Simulation summary

| Compound | Case | Method | Remark | Energy change on filling the oxygen vacancy from ½N2 (charge 0 before and -1 after, Fermi level at the conduction band edge, negative if favourable) [eV] | Energy change on filling the oxygen vacancy from ½N2 (charge +2 before and -1 after, Fermi level at the conduction band edge, negative if favourable) [eV] |
|---|---|---|---|---|---|
| N_O in a-InGaZnO4 (cooling rate 270 K/ps) | host O site with Ga/Zn/Zn/In neighbours originally at 1.87/2.03/2.05/2.26 Å | HSE06 | a learned potential made the glass; not checked against measurements, and a related check on crystals missed; one site in one model | -0.43 | 0.06 |